H adatom on free-standing monolayer SnO was studied in rev-vdW-DF2 (remark: such values missed their lab check), where its transition level above valence band (+1/-1) equals 1.67 eV, its transition level below conduction band (+1/-1) equals 1.38 eV and its transition level relative to the vacuum level (+1/-1) equals -3.92 eV.
the gas-phase ion-pair formation e⁻ + AcOEt → OEt⁻ + CH3CO⁺ + e⁻ (parent molecule: ethyl acetate) was studied in ωB97M-V//ωB97X-D3(BJ) (remark: not checked against measurements), where its thermochemical threshold energy at 0 K equals 9.53 eV.